DFT results

According to r2SCAN with HSE06's shift, amorphous Ti$_{28.8}$Nb$_{3.9}$O$_{67.3}$ (remark: a learned potential made the glass) has a calculated Tauc gap of 4.01 eV and a refractive index at 633 nm of 2.425.
According to r2SCAN, amorphous Ge28As22Sb5Se45 (remark: a learned potential made the glass) has a static dielectric constant of 15.1.
At the r2SCAN+rVV10 level, amorphous Si–Zr–O–N (35.6 at.% Si, 1.9 at.% Zr, 37.5 at.% O and 25 at.% N) (remark: a learned potential made the glass) shows a density of 2.609 g/cm³, a Young's modulus of 116 GPa, a mean coordination of the cations of 4.03, a mean bond length of 1.707 Å and a formation energy of -2.10 eV/atom.
At the r2SCAN level, amorphous B$_{27.5}$Zn$_{11.4}$Al$_{3.4}$O$_{57.7}$ (remark: a learned potential made the glass) shows a static dielectric constant of 6.58.
At the r2SCAN with HSE06's shift level, amorphous GeSbS (atomic ratio Ge:Sb:S = 28:22:50) (remark: a learned potential made the glass) shows a refractive index at 1550 nm of 3.219.
According to r2SCAN with HSE06's shift, amorphous Al$_{16.2}$Y$_{9.6}$Si$_{7.7}$B$_5$O$_{61.5}$ (remark: a learned potential made the glass) has a calculated Tauc gap of 6.23 eV and a refractive index at 633 nm of 1.695.
According to r2SCAN with HSE06's shift, amorphous GeTeSe (atomic ratio Ge:Te:Se = 8:40:52) (remark: a learned potential made the glass) has a refractive index at 1550 nm of 3.554.
According to r2SCAN with HSE06's shift, amorphous Si–B–Zr–O–N (25.5 at.% Si, 13.2 at.% B, 2.5 at.% Zr, 25.3 at.% O and 33.6 at.% N) (remark: a learned potential made the glass) has a calculated Tauc gap of 4.08 eV and a refractive index at 633 nm of 1.852.
At the r2SCAN with HSE06's shift level, amorphous In$_{10.5}$Si$_{10.5}$W$_7$Zn$_7$O$_{64.9}$ (remark: a learned potential made the glass) shows a calculated Tauc gap of 4.12 eV and a refractive index at 633 nm of 1.848.
At the r2SCAN with HSE06's shift level, amorphous La88Ti12 oxide (remark: a learned potential made the glass) shows a calculated Tauc gap of 4.66 eV and a refractive index at 633 nm of 2.103.
According to r2SCAN with HSE06's shift, amorphous GeSiSbSe (atomic ratio Ge:Si:Sb:Se = 27:22:12:39) (remark: a learned potential made the glass; this method failed a lab check: Tauc gap, between like materials) has a calculated Tauc gap of 0.873 eV.
According to r2SCAN with HSE06's shift, amorphous Si–Al–B–O–N (21.5 at.% Si, 8.4 at.% Al, 8.4 at.% B, 48 at.% O and 13.6 at.% N) (remark: a learned potential made the glass) has a calculated Tauc gap of 5.52 eV and a refractive index at 633 nm of 1.593.
At the r2SCAN+rVV10 level, amorphous As28Te42Se30 (remark: a learned potential made the glass) shows a density of 5.107 g/cm³, a Young's modulus of 17.3 GPa, a mean coordination of 2.33, a mean bond length of 2.587 Å and a formation energy of 0.0531 eV/atom.
At the r2SCAN level, amorphous TiMoWSi (atomic ratio Ti:Mo:W:Si = 58:24:6:12) (remark: a learned potential made the glass) shows a density of 6.662 g/cm³, a mean coordination of 12.4, a mean bond length of 2.860 Å and a formation energy of -0.0823 eV/atom.
At the r2SCAN+rVV10 level, amorphous Si$_{20.1}$B$_{10.7}$Na$_{8.7}$O$_{60.6}$ (remark: a learned potential made the glass) shows a density of 2.239 g/cm³, a Young's modulus of 51.9 GPa, a mean coordination of the cations of 4.03, a mean bond length of 1.800 Å and a formation energy of -2.75 eV/atom.
According to r2SCAN, amorphous Ta$_{14.4}$Si$_{11.2}$La$_{6.4}$O$_{68}$ (remark: a learned potential made the glass) has a calculated gap with tail states of 3.85 eV.
At the r2SCAN with HSE06's shift level, amorphous Hf–Lu–O–N (31.7 at.% Hf, 7.9 at.% Lu, 30.2 at.% O and 30.2 at.% N) (remark: a learned potential made the glass) shows a calculated Tauc gap of 3.28 eV and a refractive index at 633 nm of 2.448.
According to a learned potential, amorphous Al$_{21}$Si$_{15.8}$O$_{63.2}$ has a density of 2.573 g/cm³, a number density of 76.63 atoms/nm³ and a mean coordination of the cations of 4.201.
At the r2SCAN with HSE06's shift level, amorphous GeAsTeSe (atomic ratio Ge:As:Te:Se = 5:45:30:20) (remark: a learned potential made the glass) shows a refractive index at 1550 nm of 3.572.
According to HSE06, amorphous Y36Si35Al29 oxynitride with 25% N (remark: a learned potential made the glass) has a calculated gap with tail states of 4.41 eV.
According to r2SCAN+rVV10, amorphous Zn$_{29.7}$Ge$_{11.4}$In$_{2.6}$O$_{56.3}$ (remark: a learned potential made the glass) has a density of 5.233 g/cm³, a Young's modulus of 78.9 GPa, a mean coordination of the cations of 4.38, a mean bond length of 1.951 Å and a formation energy of -1.64 eV/atom.
At the r2SCAN with HSE06's shift level, amorphous Zn61In30Sn9 oxide (remark: a learned potential made the glass) shows a refractive index at 633 nm of 2.150.
At the r2SCAN level, amorphous La54Nb36Ti10 oxide (remark: a learned potential made the glass) shows a static dielectric constant of 23.7.
According to r2SCAN+rVV10, amorphous Si56B34P10 oxide (remark: a learned potential made the glass) has a density of 2.061 g/cm³, a Young's modulus of 43.7 GPa, a mean coordination of the cations of 3.67, a mean bond length of 1.541 Å and a formation energy of -2.75 eV/atom.
According to r2SCAN, amorphous B$_{14.4}$Y$_{12.9}$Si$_{10.6}$O$_{62.1}$ (remark: a learned potential made the glass) has a static dielectric constant of 8.57.
According to r2SCAN, amorphous SiSeS (atomic ratio Si:Se:S = 38:29:33) (remark: a learned potential made the glass) has a static dielectric constant of 5.71.
At the r2SCAN+rVV10 level, amorphous Si80Mg20 oxynitride with 16% N (remark: a learned potential made the glass) shows a density of 2.611 g/cm³, a Young's modulus of 104 GPa, a mean coordination of the cations of 4.12, a mean bond length of 1.737 Å and a formation energy of -2.62 eV/atom.
At the r2SCAN+rVV10 level, amorphous GeTeSe (atomic ratio Ge:Te:Se = 5:63:32) (remark: a learned potential made the glass) shows a density of 5.323 g/cm³, a Young's modulus of 17.6 GPa, a mean coordination of 2.23, a mean bond length of 2.660 Å and a formation energy of 0.0657 eV/atom.
At the r2SCAN+rVV10 level, amorphous SiTeSe (atomic ratio Si:Te:Se = 6:22:72) (remark: a learned potential made the glass) shows a density of 4.487 g/cm³, a Young's modulus of 14.9 GPa, a mean coordination of 2.17, a mean bond length of 2.449 Å and a formation energy of 0.0112 eV/atom.
According to a learned potential, amorphous Ge30S70 has a density of 2.353 g/cm³, a number density of 32.03 atoms/nm³ and a mean coordination of 2.61.
According to r2SCAN, amorphous Ta$_{18.7}$Pb$_{17.3}$O$_{64}$ (remark: a learned potential made the glass) has a static dielectric constant of 21.8.
At the r2SCAN level, amorphous GeSeS (atomic ratio Ge:Se:S = 36:14:50) (remark: a learned potential made the glass) shows a static dielectric constant of 8.04.